Computed values

Formula & Case & Functional & Remark & ΔE$_{ads}$ for the molecularly adsorbed state (negative = stable) [eV] \\
\hline
amorphous HfO2 with 6.7 OH per nm² & tricarbonyl(trimethylenemethane)ruthenium adsorbed on a full inhibitor layer of trimethoxy(propyl)silane (bound by Si(nPr)(OMe)3 + H* → SiC5H13O2* + CH4O; 2.5 per nm²), less one molecule per cell,, 1.19 nm² cell & rev-vdW-DF2//r²SCAN+rVV10 & not checked against measurements; one patch of a glass that a learned potential made & -0.61 \\